Simulation summary

We ran r²SCAN+rVV10 on Gd-doped antipolar orthorhombic Pbca HfO₂ with 12.5% Gd on the cation sites and 3.12% charge-compensating O vacancies on the O sites (coherent with the (111) plane of the polar phase at +2% biaxial strain, in its own most stable orientation, one SQS supercell (Hf₂₈Gd₄O₆₂)) and found that its effective coordination number of Gd is 6.7, its average first-shell bond length of Gd is 2.327 Å, its effective coordination number of Hf is 6.5, its average first-shell bond length of Hf is 2.135 Å, its effective coordination number of O is 3.3 and its average first-shell bond length of O is 2.148 Å.